1. fluorine occupying one sulfur site in a single layer of 2H-WS2 in vacuum with both in-plane lattice constants expanded by 4%: dielectric-dependent range-separated hybrid r2SCAN favored charge state with the Fermi energy at the gap centre 0.00 e, most positive stable charge state 1 e, smallest stable q (signed) 0.00 e
2. H interstitial inside the layer of free-standing monolayer 1T-PtS2: dielectric-dependent range-separated hybrid r2SCAN favored charge state with the Fermi energy at the gap centre 0.00 e, most positive stable charge state 1 e, smallest stable q (signed) -1 e
3. substitutional Fe on the B site (Fe_B) in freestanding monolayer h-BN: dielectric-dependent range-separated hybrid r2SCAN favored charge state with the Fermi energy at the gap centre 0.00 e, most positive stable charge state 1 e, smallest stable q (signed) -1 e
4. Al substitutional at the Sn site of freestanding single-layer SnO: rev-vdW-DF2 favored charge state with the Fermi energy at the gap centre 1 e
5. Ti-for-S substitution in a freestanding 1T-phase HfS2 monolayer: rev-vdW-DF2 (remark: a further charge may be stable) favored charge state with the Fermi energy at the gap centre 1 e
6. adjacent Hf-on-W and O-on-Se substitution pair in suspended monolayer 2H-WSe2: rev-vdW-DF2 favored charge state with the Fermi energy at the gap centre -1 e
7. vanadium on Ti's site in free-standing monolayer TiS3: r2SCAN+rVV10 favored charge state with the Fermi energy at the gap centre 0.00 e
8. free-standing 2H-MoS2 monolayer with an adsorbed Cs atom: rev-vdW-DF2 (remark: a further charge may be stable) favored charge state with the Fermi energy at the gap centre 1 e
9. CH on Se's site in free-standing monolayer PdSe2 (pentagonal): dielectric-dependent range-separated hybrid r2SCAN favored charge state with the Fermi energy at the gap centre -1 e, most positive stable charge state 1 e, smallest stable q (signed) -1 e
10. C_Te + V_Te pair on opposite faces of a free-standing 2H-MoTe2 monolayer: dielectric-dependent range-separated hybrid r2SCAN favored charge state with the Fermi energy at the gap centre 0.00 e, most positive stable charge state 1 e, smallest stable q (signed) -1 e
11. substrate-free 1L-WSi2N4 with one adsorbed N atom: r2SCAN+rVV10 favored charge state with the Fermi energy at the gap centre -1 e
12. Si substitutional at the Se site of freestanding single-layer GaSe: rev-vdW-DF2 favored charge state with the Fermi energy at the gap centre 0.00 e
13. P on O's site in free-standing monolayer BiOCl: rev-vdW-DF2 (remark: a further charge may be stable) favored charge state with the Fermi energy at the gap centre 2 e
14. Cl_Se–V_Se complex with both defects in the same Se plane of free-standing monolayer 2H-MoSe2: dielectric-dependent range-separated hybrid r2SCAN favored charge state with the Fermi energy at the gap centre 0.00 e, most positive stable charge state 1 e, smallest stable q (signed) -1 e
15. substitutional CH at the S site in a freestanding GaS monolayer: HSE06 favored charge state with the Fermi energy at the gap centre -1 e, most positive stable charge state 1 e, smallest stable q (signed) -1 e